DFT results

Q: What does DFT (r2SCAN) give for Cu2EuKF8 in I422?
A: The average volume per atom is 14 Å³ per atom.

Task: estimate the DFT (r2SCAN) result for GaNi2Mg2 in Immm.
Answer: average volume per atom 15 Å³ per atom

Task: estimate the r2SCAN+rVV10 result for Cd2MgRb3Br9 in P-3m1.
Answer: average volume per atom 32 Å³ per atom

Task: estimate the DFT (r2SCAN) result for NbK2F6 in P42/mnm.
Answer: average volume per atom 19 Å³ per atom

Q: What does DFT (r2SCAN) give for Ru5NbHf2B2 in P4/mbm?
A: The average volume per atom is 14 Å³ per atom.

Q: What does r2SCAN+rVV10 give for C12H10BiCl3N2 in P-1?
A: The average volume per atom is 12 Å³ per atom.

Task: estimate the DFT (r2SCAN) result for Ga2Cr3MoC2 in P3m1.
Answer: average volume per atom 12 Å³ per atom

Task: estimate the DFT (r2SCAN) result for YPd2Al3 in P6/mmm.
Answer: average volume per atom 17 Å³ per atom

Task: estimate the r2SCAN+U result for Fr3MoF6 in Fm-3m.
Answer: average volume per atom 24 Å³ per atom

Task: estimate the DFT (r2SCAN) result for La4CoSi in P-1.
Answer: average volume per atom 29 Å³ per atom

Task: estimate the r2SCAN+rVV10 result for C6H14N2O9 in C2/c.
Answer: average volume per atom 9 Å³ per atom

Task: estimate the DFT (r2SCAN) result for Ag4Br3F2 in C2/c.
Answer: average volume per atom 23 Å³ per atom

Task: estimate the r2SCAN+U result for PuTlNa2Br8 in P2/m.
Answer: average volume per atom 33 Å³ per atom

Task: estimate the DFT (r2SCAN) result for In2AuPd2 in Cmc21.
Answer: average volume per atom 18 Å³ per atom

Q: What does DFT (r2SCAN) give for Pu2N2Te in I4/mmm?
A: The average volume per atom is 19 Å³ per atom.

Q: What does DFT (r2SCAN) give for ZnLaGe in P63/mmc?
A: The average volume per atom is 23 Å³ per atom.

Task: estimate the DFT (r2SCAN) result for Ca2Cu5Zn5 in Pmmm.
Answer: average volume per atom 16 Å³ per atom

Task: estimate the r2SCAN+rVV10 result for Bi4Rh in Ia-3d.
Answer: average volume per atom 28 Å³ per atom

Task: estimate the r2SCAN+U result for PuPoO4 in I41/amd.
Answer: average volume per atom 13 Å³ per atom

Task: estimate the DFT (r2SCAN) result for Hf5Rh6In in Immm.
Answer: average volume per atom 17 Å³ per atom

Task: estimate the DFT (r2SCAN) result for CoZr6Sb2 in P-62m.
Answer: average volume per atom 21 Å³ per atom

Task: estimate the DFT (r2SCAN) result for Hf15BaO31 in P1.
Answer: average volume per atom 12 Å³ per atom

Q: What does DFT (r2SCAN) give for SnPd6Te2 in I4mm?
A: The average volume per atom is 19 Å³ per atom.

Q: What does DFT (r2SCAN) give for NbScMg2O6 in R3?
A: The average volume per atom is 11 Å³ per atom.